ScPdPtSn (F-43m, cubic)
functional: HSE06
density of states N(E) averaged over approximately EF ± 0.2 eV: 0.358 states/eV per atom
mean magnitude of the group velocity on the Fermi surface: 7.240 10⁵ m/s
polycrystalline shear modulus in the Voigt-Reuss-Hill approximation: 36.37 GPa
modulus of elasticity (Hill average): 100.9 GPa
elastic tensor component C11: 167.6 GPa
elastic tensor component C12: 138.9 GPa

Rh5Co (P4/mmm), at 1.5 GPa
functional: r2SCAN
remark: doubtful: a reported test of magnetic order or of stability may not show what is said of it
maximum site-projected spin moment: 2.184 Bohr magnetons

HfPt4Se9Te (P3m1, trigonal), +0.8% (0001) biaxial strain
functional: r2SCAN+rVV10+SOC
density of states N(E) averaged over approximately EF ± 0.4 eV: 0.238 states/eV per atom
strain energy: 1.439 meV/atom
avg. in-plane stress (+ = tension): 1.264 GPa

V4MoAl (P4/mmm, tetragonal)
functional: mTASK
calculated Eg: 0.00 eV

SrBeSbH (P3m1, trigonal)
functional: PET-MAD-S 1.6 (machine-learned potential)
average volume per atom: 19.2 Å^3/atom

NbSe2 (P4_2/mnm, tetragonal), pressurized to 2.5 GPa
functional: SevenNet-0 (machine-learned potential)
minimum optical phonon frequency ω_min at the Γ point (imaginary modes negative): 35.16 cm-1

CaSn3Te4 (Pm-3m, cubic)
functional: LDA
Debye characteristic temperature from elastic data: 222.7 K

Mo2Ru3Ag2Rh (Amm2)
functional: WC
remark: doubtful: it includes the strain energy of another functional's geometry
ΔEf: 0.24 eV per atom